Computed values

With r2SCAN, we obtain for LaMg5Ni2 (space group Immm) (remark: metallic, and in good metals electrons carry most of the heat) a bulk/shear modulus ratio of 2.46, a longitudinal sound velocity v<sub>L</sub> of 4.70 km/s, a shear sound velocity of 2.41 km/s, an average speed of sound of 2.70 km/s, a Debye temperature (Θ<sub>D</sub>) of 293 K and a minimum lattice contribution to the thermal conductivity of 0.70 W/m·K.
Calculations on GdTeO<sub>3</sub>Br (space group No. 62) with r2SCAN yield an effective mass of electrons of 3.30 mₑ.
With r2SCAN, we obtain for Sc<sub>4</sub>S<sub>3</sub> (space group No. 65) a 44 component of the elastic stiffness tensor in Voigt notation of 44.7 GPa, a 55 component of the elastic stiffness tensor in Voigt notation of 79.0 GPa and a 66 component of the elastic stiffness tensor in Voigt notation of 41.8 GPa.
Calculations on InPtRh<sub>2</sub> (space group No. 139) with r2SCAN yield a color coordinate L* of 85, a color coordinate a* of -1, a b* value of 4 and a CIELAB chroma C* of 4.
Calculations on CuNiLaGe<sub>2</sub> (space group No. 129) with r2SCAN yield a nearest-neighbour bond length d(Ni–Ge) of 2.41 angstrom, a nearest-neighbour bond length d(Cu–Ge) of 2.50 angstrom and a nearest-neighbour bond length d(La–Ge) of 3.19 angstrom.
Calculations on RhMgGe (space group No. 62) with r2SCAN yield a nearest-neighbour bond length d(Rh–Ge) of 2.44 angstrom and a nearest-neighbour bond length d(Mg–Ge) of 2.81 angstrom.
With r2SCAN, we obtain for Sr5IrAg (space group C2/c) a nearest-neighbour bond length d(Sr–Ir) of 2.89 angstrom and a nearest-neighbour bond length d(Sr–Ag) of 3.19 angstrom.
Calculations on Ta2V2AuC3 (space group P63/mmc) with r2SCAN yield an ω<sub>p</sub> of 2.22 eV, an rms electron group velocity at E<sub>F</sub> of 1.80 ×10⁵ m/s, a ρλ of 20.7 ×10⁻¹⁶ Ω m², an ω<sub>p</sub>,min of 1.79 eV, a plasma frequency along the direction where it is highest of 2.40 eV and a ρλ along the most favorable axis of 17.7 ×10⁻¹⁶ Ω m².
With r2SCAN, we obtain for Sc<sub>3</sub>BC<sub>3</sub> (space group No. 63) a calculated density of 3.50 g/cm^3.
Calculations on MoW<sub>14</sub>V (space group No. 65) with r2SCAN yield a PDOS(E<sub>F</sub>) of vanadium 3d orbitals per eV per atom of V of 0.51, a PDOS(E<sub>F</sub>) of tungsten 5d orbitals per eV per atom of W of 0.28 and a PDOS(E<sub>F</sub>) of molybdenum 4d orbitals per eV per atom of Mo of 0.30.
Calculations on Fe<sub>4</sub>ZrSc<sub>2</sub>Si<sub>4</sub> (space group No. 71) with r2SCAN yield a 3d orbital population per Sc atom (occupied states) of 2.0, a centre of gravity of the occupied Sc 3d states with respect to the Fermi energy of -2.18 eV, a 4d orbital population per Zr atom (occupied states) of 3.2, a centre of gravity of the occupied Zr 4d states with respect to the Fermi energy of -2.43 eV, a 3d orbital population per Fe atom (occupied states) of 6.8 and a centre of gravity of the occupied Fe 3d states with respect to the Fermi energy of -2.56 eV.
With r2SCAN, we obtain for IrCo<sub>2</sub>W (space group No. 63) a d ln M/d ln V of 2.47 and an incompressibility K of 283 GPa.
Calculations on Nb2CP (space group P63/mmc) with r2SCAN yield a PDOS(E<sub>F</sub>) of niobium 4d orbitals per eV per atom of Nb of 0.52, a PDOS(E<sub>F</sub>) of carbon 2p orbitals per eV per atom of C of 0.089 and a PDOS(E<sub>F</sub>) of phosphorus 3p orbitals per eV per atom of P of 0.12.
Calculations on CrBiO<sub>4</sub> (space group No. 70) with r2SCAN+U yield a cell volume per atom of 14 Å³/atom.
Calculations on MnCsSe<sub>2</sub> (space group No. 71) with r2SCAN+rVV10 yield an effective mass of electrons of 2.60 mₑ.
Calculations on AlHfSi (space group No. 63) with r2SCAN yield a modulus of the aluminum nuclear quadrupole coupling e²Qq/h of 0.254 MHz, a highest Al NQR frequency of 0.069 MHz, an electric field gradient (EFG) V<sub>zz</sub> at silicon nuclei of 4.77 ×10²¹ V/m² and an asymmetry parameter η of the Si EFG tensor of 0.56.
With r2SCAN, we obtain for InAu<sub>4</sub>Ge (space group No. 12) a Fermi-level DOS including spin-orbit effects of 0.29 per eV per atom.
With r2SCAN, we obtain for Rh<sub>4</sub>La<sub>2</sub>SrAs<sub>4</sub> (space group No. 47) a PDOS(E<sub>F</sub>) of strontium 4d orbitals per eV per atom of Sr of 0.27, a PDOS(E<sub>F</sub>) of lanthanum 5d orbitals per eV per atom of La of 0.35, a PDOS(E<sub>F</sub>) of lanthanum 4f orbitals per eV per atom of La of 0.068, a PDOS(E<sub>F</sub>) of rhodium 4d orbitals per eV per atom of Rh of 0.52, a PDOS(E<sub>F</sub>) of arsenic 4s orbitals per eV per atom of As of 0.015 and a PDOS(E<sub>F</sub>) of arsenic 4p orbitals per eV per atom of As of 0.34.
Calculations on In<sub>2</sub>MgCa<sub>3</sub> (space group No. 123) with r2SCAN yield an electric field gradient (EFG) V<sub>zz</sub> at magnesium nuclei of 0.37 ×10²¹ V/m², an asymmetry parameter η of the Mg EFG tensor of 0.00, a modulus of the magnesium nuclear quadrupole coupling e²Qq/h of 1.80 MHz, a highest Mg NQR frequency of 0.541 MHz, an electric field gradient (EFG) V<sub>zz</sub> at indium nuclei of -1.91 ×10²¹ V/m² and an asymmetry parameter η of the In EFG tensor of 0.00.
Calculations on AlAgP<sub>2</sub>S<sub>6</sub> (space group No. 43) with r2SCAN yield an electric field gradient (EFG) V<sub>zz</sub> at phosphorus nuclei of -0.80 ×10²¹ V/m² and an asymmetry parameter η of the P EFG tensor of 0.60.
With HSE06, we obtain for Cu<sub>2</sub>Li<sub>3</sub>Br<sub>6</sub> (space group No. 166) a theoretical band gap in one spin channel of 4.70 eV.
With r2SCAN, we obtain for SrRu2GeAs (space group I4mm) a ΔE<sub>f</sub> of -0.7 eV/atom.
With r2SCAN+rVV10, we obtain for PuYI<sub>6</sub> (space group No. 5) a nearest-neighbour bond length d(Y–I) of 3.02 angstrom and a nearest-neighbour bond length d(Pu–I) of 3.09 angstrom.
With r2SCAN+rVV10, we obtain for PaInNa<sub>2</sub>Te<sub>4</sub> (space group No. 10) a net spin moment of 0.0 μB per atom.
Calculations on ordered Zr<sub>0.75</sub>Ti<sub>0.25</sub>Mn<sub>2</sub> (space group No. 156) with r2SCAN yield an average Zr Bader charge of 1.16 e, an average Ti Bader charge of 1.07 e and an average Mn Bader charge of -0.57 e.
With r2SCAN, we obtain for AlRh<sub>4</sub> (space group No. 87) a bulk elastic modulus of 248 GPa.
With r2SCAN, we obtain for CoRh2Pt (space group P4/mmm) an ω<sub>p</sub> of 6.86 eV, an rms electron group velocity at E<sub>F</sub> of 5.48 ×10⁵ m/s, a ρλ of 6.28 ×10⁻¹⁶ Ω m², an ω<sub>p</sub>,min of 6.55 eV, a plasma frequency along the direction where it is highest of 7.44 eV and a ρλ along the most favorable axis of 5.37 ×10⁻¹⁶ Ω m².
With r2SCAN shifted to the HSE06 gap, we obtain for ZnHgBa<sub>2</sub>O<sub>2</sub>Se<sub>2</sub> (space group No. 156) a refractive index at 589 nm (E ⊥ c) of 2.77 and a RI at 589 nm (along c) of 2.32.
With r2SCAN, we obtain for Fe4Rh (space group R-3m) a ρλ along the worst axis of 13.0 ×10⁻¹⁶ Ω m² and a transport spin polarization P<sub>t</sub> of 60 %.
Calculations on tetragonal double perovskite AuAgCs<sub>2</sub>Cl<sub>6</sub> with HSE06 yield a theoretical lowest direct bandgap of 1.13 eV, a theoretical band-gap energy (incl. SOC) of 1.07 eV and a theoretical lowest direct energy gap with spin–orbit effects of 1.18 eV.
With r2SCAN, we obtain for WTiMgBa<sub>3</sub>O<sub>9</sub> (space group No. 186) a nearest-neighbour bond length d(Ti–O) of 1.83 angstrom, a nearest-neighbour bond length d(W–O) of 1.88 angstrom, a nearest-neighbour bond length d(Mg–O) of 2.07 angstrom and a nearest-neighbour bond length d(Ba–O) of 2.85 angstrom.
Calculations on LiFeHP2O7 (space group P-1) with r2SCAN+U yield an average Li Bader charge of 0.93 e, an average Fe Bader charge of 1.55 e, an average H Bader charge of 0.67 e, an average P Bader charge of 3.88 e and an average O Bader charge of -1.56 e.